Computed values

formula; space group; system; method; remark; result
rhombohedral Fe5Co2Ni; R3m; Ag-for-Fe substitution (Ag_Fe) (site 2 of 5), 1 in 20; r2SCAN meta-GGA; -; "lattice parameter along the a axis 4.033 Å; c-axis length 19.82 Å; average bond length at the dopant site (8 nearest neighbors) 2.560 Å; change in average atomic volume 1.504 %"
(1 1 0) tetragonal Nb4N5 surface; I4/m; 9.7 Å film; r2SCAN+SOC; -; calculated band gap 0.0 eV
LaAgOSe; P4/nmm; neutral Ag vacancy, 32-atom cell, from the pure elements; DFT (PBEsol); -; defect formation energy 0.6 eV
tetragonal Ru3ZnSi2; P4/mmm; -; PET-MAD-S 1.6 (machine-learned potential); -; lowest optical-branch frequency at the BZ center (negative for an imaginary mode) 69.03 1/cm
(1 0 0) tetragonal Ir5Rh4 surface; I4/mmm; 16.1 Å film; r2SCAN meta-GGA; -; electronic density of states near the Fermi level (within about 0.2 eV) 1.146 states/eV per atom
FeB-type titanium monoboride; -; -; DFT (PBEsol); -; electronic density of states near the Fermi level (within about 0.4 eV) 0.542 states/eV per atom
rhombohedral Hf2RhAl3; R-3m; neutral Al on the Rh site (Al_Rh), 24-atom cell; r2SCAN meta-GGA; -; "mean outward relaxation of the nearest neighbours around the defect 0.074 Å; maximum host-atom displacement 0.078 Å"
tetragonal copper mercury iodide; P-42m; neutral interstitial H atom (H_i), 28-atom cell; BLYP; -; "total magnetic moment per cell 1 Bohr magnetons; largest atomic spin magnetic moment 0.224 Bohr magnetons"
monoclinic In3Ga2Al3P8; Cm; Hg-for-Ga substitution (Hg_Ga) (site 1 of 2), 1 in 4; DFT (PBEsol); doubtful; "total magnetic moment per cell 0.330 Bohr magnetons; largest atomic spin magnetic moment 0.084 Bohr magnetons"
orthorhombic PtAu4Ag; Cmc21; -; r2SCAN meta-GGA; -; formation enthalpy 0.0 eV atom⁻¹
(1 1 0) cubic PtCuAl surface; F-43m; 4.1 Å film; DFT (PBEsol); -; surface energy γ 1.4 J m⁻²
cubic ZrNi4Ag; F-43m; neutral Ag vacancy (V_Ag), 24-atom cell; HSE12; -; electronic density of states near the Fermi level (within about 0.4 eV) 0.426 states/eV per atom